Within DFT-r2SCAN, Sr7Hf(BO3)6 (R-3) is found to have an E_form of -3.13 eV per atom.

Within DFT-r2SCAN, orthorhombic Hf₂GaSi (Amm2, #38) is found to have an average volume per atom of 17.7 Å^3/atom.

Hf2TaSi2 (P4/mbm) was studied in DFT-r2SCAN, where its bulk elastic modulus equals 176 GPa.

The (010) facet of orthorhombic Ba₃Ti₂O₇ (Fmm2, #42) was studied in DFT-r2SCAN, where its surface energy γ equals 0.42 J m⁻².

rhombohedral Ca₅Al₉ (R-3m, #166) was studied in r2SCAN+rVV10, where its crystallographic density D_x equals 2.36 g/cm³, its signed distance to the hull of all other phases (positive above) equals 14 meV atom⁻¹, its crystal binding energy relative to isolated atoms equals 3.55 eV per atom and its D(E_F) equals 0.45 per eV per atom.

Within DFT-r2SCAN, the (011) surface of La2Os (Pnma) is found to have a vacuum work function of 2.44 eV.

D022 TiAl3 (I4/mmm) was studied in the RPA on the bulk modulus (on r2SCAN's orbitals), where its B_RPA equals 108 GPa. Experimentally, TiAl3 (I4/mmm) has a bulk modulus of 105.6 GPa (tI8, polycrystal, average of single-crystal constants).

Within DFT-r2SCAN, tetragonal CuInSiS₄ (I-4, #82) is found to have a bulk elastic modulus of 47 GPa.

orthorhombic Y₂ZnS (Cmcm, #63) was studied in DFT-r2SCAN, where its crystallographic density D_x equals 5.11 g/cm³, its signed distance to the hull of all other phases (positive above) equals -5 meV atom⁻¹, its crystal binding energy relative to isolated atoms equals 4.51 eV per atom and its D(E_F) equals 0.58 per eV per atom.

orthorhombic Ba₂HgS₃ (Pnma, #62) was studied in DFT-r2SCAN, where its E_form equals -1.73 eV per atom.

tetragonal Sr₂HgP₂ (I4/mmm, #139) was studied in DFT-HSE06, where its calculated direct band gap equals 1.74 eV.

ScGaO3 (Pm-3m) was studied in DFT-HSE06, where its magnetization M equals 0.00 μB per atom.

Within DFT-HSE06, monoclinic ZnBeSi₂N₄ (Pc, #7) is found to have a calculated direct band gap of 6.13 eV.

Within DFT-r2SCAN, the (015) facet of orthorhombic Mg₆Ge₂Si (Immm, #71) is found to have a surface energy γ of 0.77 J m⁻².

Within DFT-r2SCAN, ScAl(BO3)2 (R-3) is found to have a magnetization M of 0.00 μB per atom.

Within DFT-r2SCAN, Sr2Cu2CoO2S2 (I4/mmm) is found to have a crystallographic density D_x of 5.38 g/cm³, a signed distance to the hull of all other phases (positive above) of 65 meV atom⁻¹ and a crystal binding energy relative to isolated atoms of 4.64 eV per atom.